First-principles data

According to rev-vdW-DF2, the reaction of adsorbed NH3 with adsorbed Cl to give adsorbed NH2 and adsorbed HCl on Rh(211) pre-covered with 5.6 Cl atoms per nm² (slab cell with a surface area of 1.07 nm²) (remark: this method missed its lab check on clean surfaces' barriers; the layer rearranges into a higher form than its reference, and a lower one may exist) has an E_a relative to separately adsorbed reactants of 1.65 eV and an E_a of the reverse step, with the products adsorbed apart as the reference of 0.49 eV.